Simulation summary

r2SCAN+rVV10 gives SmLa2Si2 (No. 127) a theoretical density of 5.91 g/cm3, an energy relative to the most stable decomposition products of -3 meV per atom and a DOS at the Fermi level of 0.58 per eV per atom.

r2SCAN+rVV10 predicts that SrPt5 (P6/mmm) has a bulk elastic modulus of 185 GPa.